When the reaction Hf(NH2)2* + 2 F* → Hf vacancy + HfF2(NH2)2(g) at a top Hf atom (originally bonded to already come out onto the surface, 6.3 Å from its site, and has 6 F) on fluorinated (-111)-oriented slab of monoclinic HfO2 with 18.3 × 10¹⁴ fluorine atoms per cm² (in a rebuilt form of the surface, 1.31 nm² cell) is calculated with RPBE//r2SCAN+rVV10 (remark: not checked against measurements; the surface has many rebuilt forms, and lower ones may exist; the surface is metastable, as it has a lower form), the desorption energy of the etch product is 0.51 eV.